DFT results

When the acid dissociation [CaF(H2O)7]⁺ ⇌ [CaF(OH)(H2O)6] + H⁺ in water is calculated with LC-ωPBE-D3(BJ)/SMD//B3LYP-D4 with no outer waters and a literature proton hydration energy (remark: the same calculation in ωB97M-V/SMD missed its lab check; the method's mean absolute error on like measurements is 4.1 log units), the pKa value at 25 °C is 18.3.